Calculations on LiAu2SbS4 [I-4, #82] with HSE12s yield a calculated band gap of 1.1 eV. With SOGGA, we obtain for the Mg-Sc-Ag-Ni compound MgScAgNi [F-43m, #216] (in the unit cell of MgScPdNi) a calculated band gap of 0.0 eV. With HSE06+D3(BJ), we obtain for magnesium bismuth telluride (MgBi2Te4) [R-3m, #166] (applied [0001]–[1-100] shear of +1.2%) a calculated band gap of 0.9 eV. Calculations on potassium thallium chloride (K2TlCl3) [Immm, #71] (biaxially strained by +1.5% in the (100) plane, cell otherwise fixed) with DFT (r2SCAN) yield a calculated band gap of 4.4 eV. Calculations on SnGe3Si8 [P3m1, #156] with hybrid DFT (HSE06) yield a calculated band gap of 0.5 eV. With DFT (r2SCAN), we obtain for Cd2Sn2AsBiSb2 [C2, #5] a calculated band gap of 0.0 eV. With hybrid DFT (HSE06), we obtain for gallium aluminum nitride (Ga4AlN5) [I-4, #82] a calculated band gap of 3.5 eV. When Al0.2Ga0.8N (alloy, P63mc) is measured, the optical gap is 3.88 eV (film, n-type, on sapphire, from transmission cut-off near 320 nm, nominal composition, optical transmission). Calculations on Sn2AsS [R-3m] (-3.6% uniaxial strain along [11-20]) with hybrid DFT (HSE06) yield a calculated band gap of 0.0 eV.